DFT results

zinc-blende GeSi [F-43m], defect pair of a P dopant on a Ge site and a Ga dopant on a Si site, an ordered alloy, charge 0, atom: P with 3 Si at 2.33 Å and 1 Ga at 2.44 Å, part of the defect | HSE06 ΔSCF on r²SCAN geometries (remark: such values missed their lab check, which had only other elements; one k-point can split like atoms by about 0.3 eV) | core-level P 2p binding-energy shift (relative to P on Ge's site at charge +1) -0.69 eV
zinc-blende GaP [F-43m], defect pair of the H interstitial and an O dopant on a P site, charge 0, atom: P with 4 Ga at 2.33 to 2.35 Å, 3.1 Å from the defect | HSE06 ΔSCF on r²SCAN geometries (remark: such values missed their lab check, which had only other elements; one k-point can split like atoms by about 0.3 eV) | core-level P 2p binding-energy shift (relative to the perfect crystal) -0.14 eV
beta-Si3N4 [P63/m], P on Si's site next to Ti on Si's site, charge +1, atom: P with 4 N at 1.62 to 1.67 Å, part of the defect | HSE06 ΔSCF on r²SCAN geometries (remark: such values missed their lab check, which had only other elements) | core-level P 2p binding-energy shift (relative to P on Si's site at charge +1) -0.21 eV